Compound, Symmetry, Case, Theory, Remark, Result
Ni₂Al₃, P-3m1, N trapped at a vacancy of Ni, RPBE on rescaled r²SCAN geometries, "not checked against measurements; the lowest interstitial has a host atom off its site, which may take a high barrier to reach; in the undisturbed crystal it would dissolve less, bind to vacancies more strongly and perhaps move faster", log10 of the vacancy concentration per host atom required to trap 50% of the N at 100 °C -14.2; log10 of the vacancy concentration per host atom required to trap 50% of the N at 400 °C -7.6; log10 of the vacancy concentration per host atom required to trap 50% of the N at 800 °C -4.5
amorphous InGaO_x (In/Ga = 1/5), -, "O atom (bonded to 3 Ga; 3.32 Å from the defect) at interstitial H (charge -1; as a hydroxyl; nearest metals Ga at 2.4 Å, Ga at 2.5 Å, Ga at 2.5 Å, Ga at 2.7 Å and Ga at 2.8 Å)", HSE06 on r²SCAN geometries, "such values missed their lab check; a learned potential made the glass; metals trap two of the electrons, and in HSE06 such forms are almost never as stable as charge +1", ¹⁷O quadrupolar coupling constant C_Q 5.02 MHz
bare Ru(0001), -, "band of the symmetric Ru-C stretch of CH3 bonded to two Ru (one mode per cell) at the reacting site after the step AlMe3 → AlMe2* + Me*, 1.0 nm² cell", r²SCAN+rVV10, the product may have lower forms, mean length of the bonds involved in the stretch 2.205 Å; Cartesian spring constant between the bonded atoms along the internuclear axis 4.8 eV/Å²
(0001) surface of β-Si₃N₄ terminated by NH₂ (6.0 nm⁻²) and NH (6.0 nm⁻²), -, "etch step (*N)2(*NH)Ge(NH2) + HCl(g) → (*N)2(*NH)GeCl + NH3(g) (HCl replacing NH2; Ge in place of the reacting Si atom), cell area 1.50 nm²", HSE06-D3(BJ)//r²SCAN+rVV10 with a ωB97M-V cluster correction, r2SCAN+rVV10 missed its lab check on barriers; a higher saddle may lie on the way; a proton is already shared or passed in the adsorbed state; the saddle covers only a later part of the step, "barrier height ΔE‡ above the adsorbed pre-reaction complex 1.33 eV; ΔE_overall (maximum of later-state minus earlier-state energy, incl. desorption) 1.33 eV"
amorphous GaZnO_x (Ga/Zn = 1/5), -, "Zn atom (bonded to 3 O and 1 H; to 4 O without the defect; 1.71 Å from the defect) (the lower in coupling of 2 such) at an O vacancy holding two H (charge 0; as two H on metals; the missing O was bonded to 1 Ga and 3 Zn; nearest metals Ga at 1.8 Å, Zn at 2.0 Å, Zn at 2.7 Å, Zn at 2.8 Å and Zn at 3.1 Å)", r²SCAN, such values missed their lab check; a learned potential made the glass, ⁶⁷Zn quadrupolar coupling constant C_Q -13.8 MHz; η (EFG) 0.17
amorphous Al₂O₃ surface at a coverage of 7.2 F atoms per nm², -, "O atom (bonded to C, and to Al of the surface) of intact adsorbed hexafluoroacetylacetone (enol), surface coverage 0.90 nm⁻²", HSE06 ΔSCF on r²SCAN+rVV10 geometries, "not checked against measurements; one small patch, and a learned potential made the glass; the surface is metastable, as it has a lower form", core-level O 1s binding-energy shift relative to O bonded to C in gaseous Hhfac 0.45 eV
Sc2Al, P63/mmc, "randomly placed Sc vacancies, 5.9 per 100 lattice sites, or 9% of the Sc sites", GGA-PBEsol, many defects may have changed form on relaxing, minimum interatomic distance r_min for Al-Al pairs 2.72 Å; shortest Al–Sc distance 2.69 Å; minimum interatomic distance r_min for Sc-Sc pairs 2.86 Å
2H-MoSe₂, P6₃/mmc, Ptᵢ, r²SCAN+rVV10 with HSE06 band edges, a lower state may be missing; a further charge may be stable, only stable charge state q 0.00 e
hydrogen transfer to the surface (SiH₃Cl* → SiH₂Cl* + H*) on tetragonal WSi₂(112) with Si termination and an initial Si adatom density of 14.5 nm⁻², -, supercell area of 1.24 nm², harmonic transition-state theory on RPBE//rev-vdW-DF2, the surface itself rearranges; the layer rearranges into a lower form than its reference; an adsorbed state may be short-lived; the search may have missed a lower arrangement of the layer, log10 k_f(200 °C) in s⁻¹ 7.6; log10 k_f(300 °C) in s⁻¹ 8.2; log10 k_f(400 °C) in s⁻¹ 8.7
"fluorinated MgO(111), with 13.1 bridging F per nm²", -, "band of the antisymmetric Mg-F stretch of F bonded to three Mg (mixed with the Mg-F stretch of F bonded to three Mg; motion of the slab's own bonds; 15 modes per cell), 0.9 nm² surface cell", rev-vdW-DF2, such values missed their lab check in r2SCAN+rVV10, intensity-weighted ⟨ν̃_harm⟩ 403 cm^-1
reaction Co(EtCp)2(g) + 5 CH3CH(CH3)OH(g) → Co(s) + 5 CH3C(CH3)O(g) + 7 C2H4(g), -, -, r²SCAN+rVV10//rev-vdW-DF2, "this method missed its lab check, putting depositions too far uphill", "electronic energy of reaction 6.29 eV; thermodynamic driving force as ΔG of reaction at 200 °C, each gas at 1 bar 0.43 eV; thermodynamic driving force as ΔG of reaction at 300 °C, each gas at 1 bar -0.64 eV; thermodynamic driving force as ΔG of reaction at 400 °C, each gas at 1 bar -1.70 eV"
surface reaction Al(Me-amd)(C₂H₅)* ⟶ Al(C₂H₅)* + Me-amd* on an Al-terminated NiAl(100) slab, -, "Me-amd: N,N'-dimethylacetamidinate", optB88-vdW//rev-vdW-DF2, the same calculation in rev-vdW-DF2 missed its lab check, forward activation barrier from the adsorbed reactant 0.82 eV
c-BN, -, "Ni(B), charge -1, spin 1, about Cs symmetry, nucleus: N with 3 B at 1.50 to 1.51 Å and 1 Ni at 1.82 Å, 1.82 Å from the atom with the most spin, mean of 2 alike", HSE, -, ¹⁴N isotropic hyperfine coupling constant 5.80 MHz; axial part b of the ¹⁴N hyperfine interaction (A∥ = a_iso + 2b) 3.18 MHz; ¹⁴N quadrupole coupling constant e²qQ/h -1.64 MHz; quadrupole asymmetry parameter 0.12; integrated spin magnetization in the atom's Voronoi volume 0.097 electrons; atomic s spin population ρ_s (PAW sphere) 0.005 electrons
F occupying the oxygen site in amorphous 1:3:6 In-Ga-Zn oxide, -, "original O-site coordination: 1 Ga + 3 Zn at 1.93, 1.96, 1.99 and 2.05 Å, respectively", HSE06 (relaxed in HSE06), a learned potential made the glass; not checked against measurements; one site in one model; one of its charges may have a lower form; includes a lasting rearrangement of the glass, (-/+) thermodynamic transition level below the conduction band edge -1.05 eV
(111) face of bare aluminum, -, "ordered monolayer of the phosphonic acid C11H25O4P (R-PO(OH)2 → RPO3H* + ½ H2, R = 11-hydroxyundecyl), surface density 4.15 molecules per nm², 2 in each cell", optB88-vdW on rev-vdW-DF2 geometries, not checked against measurements; a thicker slab binds a little more weakly, "average reaction energy per adsorbate (uncoated surface and gas as reference, negative = favourable) -4.00 eV"
amorphous In-Zn oxide (In:Zn = 1:2), -, "O atom (bonded to 2 In and 1 Zn; to 2 In and 2 Zn without the defect; 1.82 Å from the defect) at interstitial H (charge +1; as a hydroxyl; nearest metals Zn at 2.3 Å, In at 2.5 Å, In at 2.6 Å, In at 2.8 Å and In at 2.9 Å)", r²SCAN, such values missed their lab check; a learned potential made the glass, ¹⁷O quadrupolar coupling constant C_Q 4.16 MHz; η (EFG) 0.31